Sn2S3Se [#2], +0.8% biaxial strain in the (100) plane; r2SCAN+D3(BJ); longest Se–X distance (X = first-shell neighbor) 2.694 Å; ε_zz (z normal to the (100) plane) -0.612 %
In4TeSe2S [Cm], -1.5% biaxial strain in the (100) plane; r2SCAN+D3(BJ); longest Se–X distance (X = first-shell neighbor) 2.656 Å; ε_zz (z normal to the (100) plane) 1.137 %
Pb6SSe5 [#12], +0.5% biaxial strain in the (100) plane; HSE06 hybrid DFT; longest Se–X distance (X = first-shell neighbor) 3.134 Å; ε_zz (z normal to the (100) plane) -0.510 %
orthorhombic Cu2GeSe3; r2SCAN meta-GGA; longest Se–X distance (X = first-shell neighbor) 2.505 Å